Simulation summary

NaV4O8 (space group Cm) by r2SCAN+U -> Na-induced volumetric strain with respect to the empty framework 0.2 %, average voltage for full Na extraction 2.81 V, average sodium binding energy E_b 2.81 eV atom⁻¹, energy above competing phases after complete Na removal 54 meV per atom, largest strain induced by complete sodium deinsertion 2.2 %